r²SCAN-D4//ωB97X-D3(BJ) gives the gas-phase dissociative ionization e⁻ + S(OEt)2 → S(OEt)⁺ + OEt + 2 e⁻ (remark: not checked against measurements; a structure keeps a stray imaginary mode) a thermodynamic threshold energy at 0 K of 10.98 eV. HSE06 on r²SCAN+rVV10 geometries gives a HfSe2-supported SnSSe layer (S-Sn-Se upward) in AbC BaC registry (sites lettered from the bottom, anions in capitals, strained to a common lattice) (remark: not checked against measurements) an absolute Γ-point VBM position (referenced to the vacuum above) of -5.841 eV, a contribution of layer 1 from the bottom to the valence band maximum of 100 %, a contribution of layer 2 from the bottom to the valence band maximum of 0.00 %, a CBM energy at the M point referenced to the top-surface vacuum level of -4.909 eV, a layer-projected weight of the conduction band minimum (CBM) on layer 1 from the bottom of 16 % and a layer-projected weight of the conduction band minimum (CBM) on layer 2 from the bottom of 84 %. HISS predicts that a Cr(Al) center in rhombohedral perovskite LAO (net spin 1 μB at charge +2 and 2 μB at charge +1) (remark: a lower electronic state was found; such values missed their lab check) has a vertical emission energy for recombination of a conduction band electron with the defect in charge state +2 of 4.75 eV and a vertical photoionization energy for hole emission from charge state +2 of 1.41 eV. r²SCAN+rVV10 predicts that NaCl-type AlN with 4.17% In and 4.17% La substitution on the cation sublattice (stress-free, one quasi-random Al44In2La2N48 cell) (remark: not checked against measurements) has an a-axis lattice parameter of 4.148 Å. r²SCAN+rVV10 gives the reaction N-AlEt2* + N2H4 → N-AlEt(NHNH2)* + C2H6 (co-reactant's ligand exchange; following N-H* + AlEt3 → N-AlEt2* + C2H6; the grafted Al is bonded to one N and two NH2 of the surface) on β-Si3N4(0001) terminated with 6.0 NH2 and 6.0 NH groups per nm² (1.50 nm² cell) (remark: not checked against measurements) an E(pre-reaction complex) − E(surface) − E(gas-phase reactant) of -0.56 eV, a reaction energy after byproduct desorption, relative to the separated reactants of -0.95 eV, a reaction energy from separated reactants to separated products at the most favorable site found of -1.54 eV, a ΔE_rxn from separated reactants to products still adsorbed on the surface of -1.21 eV and an energy of desorption of the volatile reaction product of 0.26 eV. r2SCAN gives a Ga atom (bonded to 5 O; 3.92 Å from the defect) at an O vacancy (charge +2; the missing O was bonded to 2 In and 1 Ga; nearest metals In at 2.3 Å, Ga at 2.3 Å, In at 2.4 Å, Ga at 3.2 Å and In at 3.4 Å) in amorphous InGaO_x (In/Ga = 3/1) (remark: not checked against measurements; a learned potential made the glass; includes a lasting rearrangement of the glass; without the cell's charged background, about 0.2 eV higher per unit of positive charge; with the core hole its sign may differ) a ΔE_B(Ga 1s, initial state) with respect to the pristine-film Ga average of 0.16 eV and an initial-state Ga 1s core-level binding energy shift relative to the same atom in the defect-free structure of 0.01 eV. r2SCAN predicts that N on O's site next to N on O's site in cubic Y2O3 (Ia-3) (in its lowest form at each charge) (remark: not checked against measurements) has a trace of the relaxation volume tensor for q = +3, E_F at the VBM of 12.1 Å³ and a defect relaxation volume in charge state +3 at E_F = E_CBM of 25.2 Å³. HSE06 predicts that Sn on Hf's site next to interstitial H in monoclinic HfO2 (P21/c) (net spin 1 μB at charge 0 and 0 μB at charge -1, in a metastable form at charge 0) (remark: one charge is never the lowest (negative U); it has rearranged away from the named sites; one vibration describes it poorly; the host also self-traps holes; such barriers missed their lab check, and real ones can be far lower) has a classical hole-capture energy barrier from the crossing of the configuration-coordinate curves, initial charge -1 of 0.30 eV and a non-radiative hole-capture barrier by Marcus theory, starting from charge state -1 of 0.11 eV. HSE06 predicts that oxygen interstitial near the heterointerface of an amorphous Hf0.5Zr0.5O2 film on amorphous SiO2 (1.2 Å into the amorphous Hf0.5Zr0.5O2 from interface 1, bonded to 3 Zr at charge +1, bonded to 3 Zr at charge -2) (remark: one site in one model; shallow levels aren't counted; includes a wider rearrangement of the stack; the defect moves or rebonds away from this site) has a stable charge state at the VBM of amorphous Hf0.5Zr0.5O2 of 1 e and a charge state of lowest formation energy at the conduction band minimum of amorphous Hf0.5Zr0.5O2 of -2 e. r²SCAN+rVV10//rev-vdW-DF2 gives Ru(acac)3 adsorbed on Al-terminated RuAl(100) precovered with 14.9 Al per nm² (1.61 nm² cell, acac: acetylacetonate) (remark: the same calculation in rev-vdW-DF2 missed its lab check on clean surfaces; the layer is metastable; it binds differently on the clean surface) a ΔΔE_ads vs. clean surface (positive = weaker binding) of -0.66 eV. r²SCAN molecular dynamics predicts that the S recoil in molybdenum disulphide (2H polytype, bonded to 3 Mo, 150-atom cell at 0 K, at r2SCAN+rVV10's lattice, kicked about 3° off the line of one of its bonds, away from that neighbour, 98° from pointing at a bonded neighbour, 133° from the c axis, on a line that passes 0.2 Å from the S atom 4.8 Å ahead, one trajectory after a recoil of 9.09 eV) has an E_pot(t = 445.94 fs) − E_pot(perfect crystal) of 7.19 eV. PBEsol ΔSCF on r²SCAN+rVV10 geometries gives a Cl atom (bonded to Zn of the surface) of the adsorbed product of the step O-SnCl3* + H2O → O-SnCl2(OH)* + HCl (earlier: SnCl4 binds at O-H and loses Cl as HCl) on hydroxylated wurtzite ZnO(0001) surface with 5.6 OH per nm² in bridge sites (coverage 0.92 per nm²) (remark: not checked against measurements; the slab has an unscreened polarization field; the product may have lower forms) an E_B(Cl 2p3/2) − E_B(Cl 2p3/2, Cl bonded to Sn in SnCl4 gas) of -4.77 eV. rev-vdW-DF2 gives N2O* → NO* + N* on Ru(0001) at an hfac precoverage of 1.3 nm⁻² (1.59 nm² cell, hfac: hexafluoroacetylacetonate) (remark: not checked against measurements) a reaction energy with each species adsorbed separately of -2.32 eV. PBE0-D3(BJ)/SMD//B3LYP-D4 gives the Si–O bond-breaking reaction of H3PO4 with the hafnium silicate cluster Si(OH)3-OHf(OH)3 in water (3 further explicit waters, etchant at 1 mol/L, associative path) (remark: this method missed its lab check; the change with temperature is unreliable; the metal has fewer neighbors than in many solids, so may react far more easily than its film; the metal may hold too few waters; forms with a further bridge, which can be much lower, were left out) a common logarithm of the transition-state theory (TST) rate per bond per second in 1 molar etchant at 80 °C of 0.5 and a common logarithm of the transition-state theory (TST) rate per bond per second in 1 molar etchant at 160 °C of 2.8. r²SCAN-D4//ωB97X-D3(BJ) gives the unimolecular gas-phase decomposition of LaCl2(NiPr2) to LaCl2 + NiPr2 (remark: not checked against measurements) a bond dissociation energy at 0 K of 3.52 eV. HSE06 gives a nearest-neighbor Li(Be)–V(O) pair in wurtzite beryllium oxide (P63mc) (in its lowest form at each charge) (remark: not checked against measurements) a CTL (0/-1) referenced to the valence band edge, cell volume changed hydrostatically by -1.5% of 4.909 eV, a CTL (0/-1) referenced to the valence band edge, cell volume changed hydrostatically by +1.5% of 4.990 eV, a thermodynamic transition level ε(0/-1) relative to the valence band maximum under -2% biaxial strain in the (001) plane of 4.872 eV, a thermodynamic transition level ε(0/-1) relative to the valence band maximum under +2% biaxial strain in the (001) plane of 4.923 eV, a thermodynamic transition level (0/-1) relative to the valence band maximum, uniaxial stress along [100] giving -1% strain, energetically preferred orientation of 4.936 eV and a thermodynamic transition level (0/-1) relative to the valence band maximum, uniaxial stress along [100] giving +1% strain, energetically preferred orientation of 4.950 eV. HSE06 on r²SCAN geometries predicts that an O atom (bonded to 1 In, 2 Ga and 1 Zn; 2.90 Å from the defect) at two interstitial H from a split H2 (charge 0; as one H on metal and a hydroxyl; the metals nearest to either H are Zn at 1.6 Å, Ga at 2.4 Å, Zn at 2.5 Å, Ga at 2.6 Å and Zn at 2.7 Å) in low-density amorphous structure of InGaZnO4 at 5.53 grams per cubic centimetre (remark: such values missed their lab check; a learned potential made the glass) has a ¹⁷O quadrupole coupling C_Q (eQV_zz/h) of -2.67 MHz. PBEsol ΔSCF on r²SCAN+rVV10 geometries gives an F atom (bonded to 2 Zr of the surface) of reacted hexafluorobutadiene (split into C4F4 (on O and Zr) and 2 × F (on Zr)) on bare monoclinic ZrO2(-111) (coverage 0.75 per nm²) (remark: not checked against measurements; other products may be lower) a gas-phase-referenced F 1s CLS (C4F6, F bonded to C, F–C 1.35 Å) of -4.64 eV. HSE06 predicts that a nearest-neighbor Mg(Al)–Zr(Al) pair in sapphire (aluminum oxide) (charge +1, spin 1/2, about C1 symmetry, nucleus: O with 3 Al at 1.84 to 2.02 Å and 1 Mg at 2.37 Å, with the most spin) has a smallest-magnitude principal value of the ¹⁷O hyperfine tensor of 46.1 MHz, an oxygen-17 hyperfine interaction tensor eigenvalue with the middle absolute value of 46.4 MHz, a ¹⁷O A-tensor eigenvalue of largest magnitude of -243 MHz and a core correction A_1c to the ¹⁷O Fermi-contact hyperfine coupling of 81.2 MHz. r2SCAN gives an O atom (bonded to 2 In, 1 Ga and 1 Zn; 3.68 Å from the defect) at interstitial H (charge +1; as a hydroxyl; nearest metals Zn at 2.4 Å, In at 2.5 Å, Zn at 2.5 Å, Ga at 2.6 Å and Zn at 2.7 Å) in amorphous mixed oxide of indium, gallium and zinc in the atomic proportions 3:2:1 (remark: such values missed their lab check; a learned potential made the glass; the sign means little, as η is near 1) a ¹⁷O quadrupole coupling C_Q (eQV_zz/h) of -1.93 MHz and a quadrupole asymmetry parameter η of 0.99. RPBE gives a Ge(Co) center in fcc cobalt (remark: this method missed its lab check) a V_rel of 2.2 Å³, a biaxial strain coefficient of the formation energy, (111) plane, tensile strain positive of -37 meV/% and a ∂E_form/∂ε for [100] uniaxial loading with free lateral relaxation, tensile strain positive of -7 meV/%. LAK on r²SCAN geometries gives GaP:In (F-43m, N_In = 7.7×10²⁰ cm⁻³, 3.12% of Ga sites) (periodic array of neutral dopants, at the undoped r2SCAN lattice, no spin-orbit coupling) (remark: not checked against measurements) a root-mean-square matrix element for electron scattering by dopants, multiplied by the cell volume, at wavevector transfer 1.15 Å⁻¹ and 0.03 eV from the band edge of 10 eV Å³. r2SCAN predicts that B trapped at a vacancy of C in WC (P-6m2) (remark: not checked against measurements) has a log10 of the vacancy concentration per host atom required to trap 50% of the B at 100 °C of -35.2, a log10 of the vacancy concentration per host atom required to trap 50% of the B at 400 °C of -19.7 and a log10 of the vacancy concentration per host atom required to trap 50% of the B at 800 °C of -12.5. r²SCAN+rVV10 gives the reaction Se-Se + CH3OH → Se-OCH3 + H-Se of one molecule with one Se-Se bond in non-crystalline GeSe2 (at one 2.35 Å bond picked as typical, with the attacked Se bonded to 1 Se and 1 Ge, and the leaving Se to 1 Se and 1 Ge at an angle of 100° to the bond) (remark: a learned potential made the glass; the highest of 2 saddles) a ZPE correction to the barrier measured from the separated reactants (free gas and empty glass) of -0.12 eV.